Calculated properties

a-Al<sub>2</sub>O<sub>3</sub> slab with 7.2 surface OH per nm², 1-octanethiol adsorbed, 2.22 nm² cell, gas at 10 Pa by transition-state theory on ωB97M-V//r2SCAN+rVV10 (remark: not checked against measurements; one patch of a glass that a learned potential made; the slab has a lower form) -> log10 θ<sub>mol</sub>,eq (fractional, non-reactive) at 250 °C -3.0
a-SiO<sub>2</sub> slab with 4.1 surface OH per nm², reaction [C11H19O2]* + Mo(CO)6 → [C11H19O2]Mo(CO)5* + CO at a full inhibitor layer of 2,2,6,6-tetramethyl-3,5-heptanedione (enol) (bound by Hthd + OH* → C11H19O2* + H2O; 1.4 per nm²), less one molecule per cell,, 1.45 nm² cell by ωB97M-V//r2SCAN+rVV10 (remark: not checked against measurements; from a constrained structure, not a true saddle; one patch of a glass that a learned potential made; the slab has a lower form) -> energy of the transition state with respect to the separated reactants 1.82 eV, reaction barrier from the adsorbed state 2.71 eV
YCu<sub>2</sub>Si<sub>2</sub> (#139) by r2SCAN -> lattice parameter a 3.963 Å, length of lattice vector c 9.912 Å
the reaction Co(tmeda)Cl2* + Si* → Co(tmeda)Cl* + SiCl* on Co/Si-terminated CoSi(100), tmeda: tetramethylethylenediamine by harmonic transition-state theory on rev-vdW-DF2 (remark: this method missed its lab check on barriers) -> common logarithm of the rate constant of the forward reaction in s⁻¹ per site, at 200 °C and unit coverages 8.8, common logarithm of the rate constant of the forward reaction in s⁻¹ per site, at 300 °C and unit coverages 9.5, common logarithm of the rate constant of the forward reaction in s⁻¹ per site, at 400 °C and unit coverages 10.0, log₁₀(k_−1/s⁻¹), reverse step, per site with θ = 1 for each reacting adsorbate, T = 300 °C 10.9
wurtzite Al<sub>0.67</sub>Sc<sub>0.33</sub>N in which Zn replaces 12.5% of the cations and 4.17% of the N sites are left vacant for charge compensation, stress-free, one quasi-random Al26Sc16Zn6N46 cell by r2SCAN+rVV10 -> ECN of N 3.8, average bond distance of N to its bonded neighbors 1.952 Å
a-HfO<sub>2</sub> slab with 6.7 surface OH per nm², reaction O-H* + Hf(NMe2)4 → O-Hf(NMe2)3* + HNMe2 (Hf(NMe2)4 = tetrakis(dimethylamido)hafnium) at a full inhibitor layer of ethanethiol (bound by EtSH + OH* → C2H5S* + H2O; 3.3 per nm²), less one molecule per cell,, 1.19 nm² cell, gas at 10 Pa by transition-state theory on optB88-vdW//r2SCAN+rVV10 (remark: not checked against measurements; an unconfirmed saddle; one patch of a glass that a learned potential made; the separated products may be too high; with estimated vibrations) -> log10 of the site-normalised net rate (s⁻¹) at 150 °C, parallel reactions not considered 4.1, log10 of the site-normalised net rate (s⁻¹) at 250 °C, parallel reactions not considered 4.1, log10 of the site-normalised net rate (s⁻¹) at 350 °C, parallel reactions not considered 4.0
Si(111) with one Cl on each top Si atom, etch step (*Si)2SiCl2 + H(g) → (*Si)SiHCl2 + *Si• (H• breaking the Si-Si back bond; once the site has reacted with 1 Cl2), 1.15 nm² cell by RPBE//r2SCAN+rVV10 (remark: not checked against measurements; an adsorbed atom starts beneath the surface; includes the strain of a crowded layer; other bonds change too) -> energy of the product relative to the separated reactants -2.33 eV
dissociation of adsorbed Mo(CO)4 into adsorbed Mo(CO)3 and CO on Si-terminated hexagonal MoSi2(10-11) by optB88-vdW//rev-vdW-DF2 (remark: this method puts whole depositions too far uphill) -> reaction energy at infinite separation of the adsorbed species -0.70 eV
bare Pt(111), HfCl4 adsorbed on a full inhibitor layer of 3-hexyne (bound by hexyne → C6H9* + ½ H2; 3.0 per nm²), 1.67 nm² cell, gas at 10 Pa by transition-state theory on rev-vdW-DF2//r2SCAN+rVV10 (remark: not checked against measurements; with estimated vibrations) -> log10 θ<sub>mol</sub>,eq (fractional, non-reactive) at 250 °C -9.2
atomic H adsorbed on bare tetragonal W2N(001), of the β-Mo2N type, coverage 0.68 per nm² by r2SCAN+rVV10 (remark: the surface is metastable, as it has a lower form) -> net charge of the adsorbed species by Bader partitioning -0.43 e, ΔΦ 0.14 eV, adsorbate spin magnetic moment from Hirshfeld partitioning (absolute value) 0.00 μB
NH<sub>2</sub>/NH<sub>3</sub>-terminated AlN(0001) (3:1, one ligand on every top Al) after NH<sub>2</sub>-to-F exchange at 9.0 sites/nm², reaction NH2(surface) + HF(g) → F(surface) + NH3(g), 1.00 nm² cell by rev-vdW-DF2//r2SCAN+rVV10 (remark: not checked against measurements; the polar slab has an unscreened field) -> mean energy of reaction for building up this coverage from zero -1.33 eV, avg. reaction energy, initial coverage 6.0 nm⁻², final coverage as stated -1.02 eV
exchange reaction Rh(CH<sub>2</sub>CHCH<sub>2</sub>)<sub>3</sub>(g) + Al(CH<sub>3</sub>)<sub>2</sub>Cl(g) → Rh(CH<sub>2</sub>CHCH<sub>2</sub>)<sub>2</sub>Cl(g) + Al(CH<sub>2</sub>CHCH<sub>2</sub>)(CH<sub>3</sub>)<sub>2</sub>(g) by PBE0-D3(BJ)//ωB97X-D3(BJ) (remark: not checked against measurements) -> enthalpy of the singlet transition state for step 1 of 2 relative to the separated reactants at 298 K 12.2 kJ mol⁻¹
Ru(10-15) (stepped surface) with Zn on one top-plane Ru site by rev-vdW-DF2 (remark: this method missed its lab check on pure metals) -> substitutional energy of Zn at the Ru site (μ_Zn and μ_Ru from the pure solids) -1.20 eV, E<sub>seg</sub> (vs. equivalent site 3.9 Å deep, negative when this site is preferred) -1.63 eV
H-transfer step from adsorbed SiHCl<sub>2</sub> to the Mo(321) surface, SiHCl<sub>2</sub>* → SiCl<sub>2</sub>* + H* by rev-vdW-DF2 (remark: a reactant or product has no intact minimum; further bonds break past the saddle) -> silicon-hydrogen distance in the activated complex (bond being broken) 2.04 Å, absolute value of the transition-state imaginary frequency, frozen slab 584 cm⁻¹, net atomic Bader charges summed over the adsorbate in the transition state -0.97 e, zero-point energy correction to the forward activation energy -0.06 eV
InGaZnO<sub>4</sub> (IGZO) (#10), nitrogen-gallium pair (N<sub>O</sub>–Ga<sub>Zn</sub>), with its cations ordered, in its lowest form at each charge by DD-r2SCAN (remark: not checked against measurements) -> ΔV<sub>rel</sub> (q = +1, E<sub>F</sub> = E<sub>V</sub>) 2.8 Å³, Ω<sub>rel</sub> for q = +1 with E<sub>F</sub> at the conduction-band minimum 6.4 Å³
the reaction CHCHCHCC* → CHCHCC* + CH* on Cu(111) by harmonic transition-state theory on rev-vdW-DF2 (remark: this method missed its lab check on barriers) -> 200 °C forward rate constant, log10(k/s⁻¹) -4.7, 300 °C forward rate constant, log10(k/s⁻¹) -1.7, 400 °C forward rate constant, log10(k/s⁻¹) 0.5, log₁₀(k_−1/s⁻¹), reverse step, per site with θ = 1 for each reacting adsorbate, T = 300 °C 9.4
reaction Al(CH3CH(CH2)CH3)(hfac)* → Al(CH3CH(CH2)CH3)* + hfac* on Al-terminated θ-CuAl2(001), hfac: hexafluoroacetylacetonate by harmonic transition-state theory on rev-vdW-DF2 (remark: this method missed its lab check on barriers; the surface itself rearranges; the barrier may be too low, as DFT didn't follow the whole path) -> log₁₀(k_−1/s⁻¹), reverse step, per site with θ = 1 for each reacting adsorbate, T = 300 °C 5.6
zinc blende GeSi, carbon interstitial defect by DD-RSH-CAM (remark: a lower state may be missing; this method missed its lab check) -> (1+/0) thermodynamic transition level above the valence band edge 0.30 eV, (1+/0) thermodynamic transition level below the conduction band edge 0.71 eV, (0/1−) thermodynamic transition level above the valence band edge 0.86 eV, (0/1−) thermodynamic transition level below the conduction band edge 0.15 eV
TiN (Fm-3m), Cu migration by the vacancy mechanism, on N's site, paired with a vacancy of N, rich limits set by the pure elements or spontaneous vacancies, ignoring other compounds by RPBE on r2SCAN geometries (remark: the same calculation in r2SCAN missed its lab check; diffusion in real samples may be far faster) -> activation energy of diffusion with equilibrium vacancies, Ti-rich 2.53 eV, activation energy of diffusion with equilibrium vacancies, N-rich 4.29 eV
gaseous Rh(MeCp)⁺, cation of: (methylcyclopentadienyl)rhodium by ωB97M-V//ωB97X-D3(BJ) -> ground-state spin multiplicity (2S + 1) 2
monoclinic zirconia (#14), selenium on the oxygen site, on the 4e site with 3 Zr + 1 O neighbours at a mean 2.21 Å by G0W0 from r2SCAN + r2SCAN relaxation energies (remark: an unsure finite-size correction; the host's gap may be too narrow; not converged with the cell's size; not checked against measurements) -> (6+/4+) thermodynamic transition level above the valence band edge 0.77 eV, (4+/2+) thermodynamic transition level above the valence band edge 1.66 eV
amorphous In-Ga-Zn oxide (In:Ga:Zn = 3:2:1), O atom (bonded to 1 In and 2 Ga; 2.85 Å from the defect) at interstitial H (charge +1; as a hydroxyl; nearest metals Ga at 2.4 Å, Ga at 2.7 Å, In at 2.8 Å, Ga at 3.1 Å and Ga at 3.4 Å) by HSE06 on r2SCAN geometries (remark: such values missed their lab check; a learned potential made the glass) -> ¹⁷O NMR quadrupolar coupling parameter C_Q 6.26 MHz
abstraction reaction SiH(CH<sub>3</sub>)<sub>3</sub> + O → SiH(CH<sub>2</sub>)(CH<sub>3</sub>)<sub>2</sub> + OH in the gas phase by CCSD(T)//ωB97X-D3(BJ) -> reaction enthalpy ΔH<sub>r</sub> (298 K) -2.7 kJ mol⁻¹
amorphous In-Ga-Zn-O (In:Ga:Zn = 3:1:2), O atom (bonded to 3 In and 1 Zn; 3.91 Å from the defect) at interstitial H (charge -1; as a hydroxyl; nearest metals Ga at 2.3 Å, In at 2.7 Å, In at 2.7 Å, Zn at 3.1 Å and In at 3.2 Å) by LAK on r2SCAN geometries (remark: such values missed their lab check; a learned potential made the glass; metals trap two of the electrons, and in HSE06 such forms are almost never as stable as charge +1; includes a lasting rearrangement of the glass) -> ¹⁷O NMR quadrupolar coupling parameter C_Q -1.57 MHz
O-deficient site (V_O) with added S close to the a-Al<sub>2</sub>O<sub>3</sub>/a-InGaZnO<sub>4</sub> interface, 1.5 Å into the amorphous InGaZnO4 from interface 1 by TASK (remark: one site in one model; a metastable level in HSE06; the same calculation in HSE06 missed its lab check) -> E<sub>t</sub> − E<sub>v</sub> (+2/+1), a-InGaZnO<sub>4</sub> 1.45 eV
wurtzite Al<sub>0.75</sub>Sc<sub>0.25</sub>N doped with 12.5% Lu on the cation sites, stress-free, one quasi-random Al30Sc12Lu6N48 cell by r2SCAN+rVV10 -> volume per cation site 23.72 Å³, unit-cell c/a ratio 1.513, mean internal coordinate u 0.3991
stack of two identically oriented WSe<sub>2</sub> monolayers gliding from the AbA BcB to the AbA CaC arrangement, under a vertical pressure of 2 GPa, sites lettered from the bottom, anions in capitals by LDA (remark: the same calculation in r2SCAN+rVV10 missed its lab check) -> shear DW width (FK model) 2.88 nm
4H-silicon carbide (#186), vacancy-fluorine pair (V<sub>Si</sub>–F<sub>C</sub>), on the hexagonal site of Si and the quasi-cubic site of C, net spin 1 μB at charge +2 and 2 μB at charge +1 by r2SCAN (remark: may be a broken-symmetry spin state; this method missed its lab check) -> (2+/1+) thermodynamic transition level above the valence band edge 0.34 eV, (2+/1+) thermodynamic transition level below the conduction band edge 2.27 eV
arsenic dangling bond (backed by two gallium atoms and one indium atom) with added hydrogen near the interface of In<sub>0.5</sub>Ga<sub>0.5</sub>As(110) with Al<sub>2</sub>O<sub>3</sub>, 0.6 Å into the In0.5Ga0.5As from interface 1, the upper (110) face of In0.5Ga0.5As against Al2O3 by HSE06 (remark: one site in one model) -> net spin magnetic moment in charge state 0 0.00 μB
β-Si<sub>3</sub>N<sub>4</sub>(0001) with 6.0 surface NH<sub>2</sub> and 6.0 surface NH species per square nanometre, reaction N-BCl2* + N2H4 → N-BCl(NHNH2)* + HCl (co-reactant's ligand exchange; following N-H* + BCl3 → N-BCl2* + HCl; the grafted B is bonded to one NH of the surface), 1.50 nm² cell by transition-state theory on ωB97M-V//r2SCAN+rVV10 with a CCSD(T) cluster correction (remark: r2SCAN+rVV10 missed its lab check on barriers; the products lie above the transition state) -> log10 r (r in s⁻¹ per free site), from the gas phase at 1 Torr and 200 °C 4.5, log10 r (r in s⁻¹ per free site), from the gas phase at 1 Torr and 300 °C 3.8, log10 r (r in s⁻¹ per free site), from the gas phase at 1 Torr and 400 °C 3.3, log10 of the rate coefficient in s⁻¹ for crossing the barrier out of the adsorbed state at 100 °C 4.3, log10 of the rate coefficient in s⁻¹ for crossing the barrier out of the adsorbed state at 200 °C 6.1, log10 of the rate coefficient in s⁻¹ for crossing the barrier out of the adsorbed state at 300 °C 7.4
hydroxylated anatase TiO2(001), with 4.7 terminal OH per nm², N atom (in NH4, which has no bond to the surface; bonded to 4 H; donating 3 H bonds to O) of reacted NH3 (turned into NH4 (with H from the slab, with no bond to the surface)), coverage 0.78 per nm² by r2SCAN+rVV10 (remark: the real surface's full reconstruction is left out; other products may be lower) -> minimum N–H bond length 1.01 Å, d<sub>max</sub>(N–H) 1.07 Å, shortest donated H···O hydrogen-bond length 1.60 Å, height above the topmost non-hydrogen atom of the adsorbate-free surface 1.4 Å
clean Al(110) surface after uptake of 8.9 Cl atoms/nm², reaction Cl(g) → Cl(surface), 0.90 nm² cell by RPBE//r2SCAN+rVV10 (remark: r2SCAN+rVV10 missed its lab check; a rebuilt layer, which a real surface needn't reach) -> mean energy of reaction for building up this coverage from zero -3.31 eV